DFT results

| formula | system | theory | remark | result |
|---|---|---|---|---|
| amorphous Ga-Zn oxide (Ga:Zn = 5:1) | H atom (neighbours Ga at 1.55 Å (which has 3 O), Ga at 2.18 Å (3 O); nearest O at 2.46 and 2.74 Å) at an O vacancy holding one H (charge 0; as H on metal; the missing O was bonded to 3 Ga; nearest metals Ga at 1.7 Å, Ga at 1.8 Å, Ga at 2.0 Å, Ga at 3.2 Å and Ga at 3.5 Å) | DFT-r2SCAN | a learned potential made the glass; this form is never the stable one in HSE06 | s-projected atomic spin population (PAW sphere) 0.029 electrons |
| a-InGaZnO₄ cooled at a rate of 3 × 10¹² K/s | Zn atom (neighbours O at 1.95, 1.95, 1.96 and 2.00 Å; nearest metal In at 3.00 Å; 4.76 Å from the defect) at an O vacancy (charge +1; the missing O was bonded to 2 Ga and 1 Zn; nearest metals Ga at 1.8 Å, Zn at 2.0 Å, Ga at 2.6 Å, Ga at 3.0 Å and Zn at 3.5 Å) | HSE06 on r²SCAN geometries | a learned potential made the glass; this form is never the stable one in HSE06 | s-projected atomic spin population (PAW sphere) 0.003 electrons; on-site p spin magnetisation within the PAW radius 0.002 electrons; d-orbital spin population in the atom's PAW sphere 0.002 electrons |
| a-InGaZnO (In:Ga:Zn = 1:3:2) | Ga atom (neighbours O at 1.79, 1.82, 1.85 and 1.89 Å; nearest metal Ga at 3.08 Å; 3.15 Å from the defect) at interstitial H (charge 0; as H on metal; nearest metals Zn at 1.8 Å, Ga at 2.4 Å, Ga at 2.6 Å, Ga at 3.1 Å and Ga at 3.3 Å) | HSE06 on r²SCAN geometries | a learned potential made the glass; this form is never the stable one in HSE06 | s-projected atomic spin population (PAW sphere) -0.001 electrons; on-site p spin magnetisation within the PAW radius -0.001 electrons; d-orbital spin population in the atom's PAW sphere 0.001 electrons |
| amorphous In-Ga-Zn oxide (In:Ga:Zn = 1:2:1) | H atom (neighbours Ga at 1.60 Å (which has 3 O), Ga at 2.20 Å (3 O), In at 2.23 Å (4 O); nearest O at 2.65 and 2.69 Å) at an O vacancy holding one H (charge 0; as H on metal; the missing O was bonded to 1 In, 2 Ga and 1 Zn; nearest metals Ga at 1.7 Å, In at 1.8 Å, Ga at 2.1 Å, Zn at 2.6 Å and Zn at 3.6 Å) | DFT-r2SCAN | a learned potential made the glass; this form is never the stable one in HSE06 | s-projected atomic spin population (PAW sphere) 0.031 electrons |
| amorphous In-Ga-Zn oxide (In:Ga:Zn = 1:3:6) | Zn atom (neighbours O at 1.94, 1.96, 1.99 and 2.03 Å; H at 1.81 Å; nearest metal Zn at 2.84 Å; 1.81 Å from the defect) at interstitial H (charge 0; as H on metal; nearest metals Zn at 1.8 Å, Zn at 2.4 Å, Ga at 2.7 Å, Ga at 2.8 Å and In at 3.3 Å) | HSE06 on r²SCAN geometries | a learned potential made the glass; the structure isn't a minimum in HSE06; this form is never the stable one in HSE06 | s-projected atomic spin population (PAW sphere) -0.010 electrons; on-site p spin magnetisation within the PAW radius 0.003 electrons; d-orbital spin population in the atom's PAW sphere 0.060 electrons |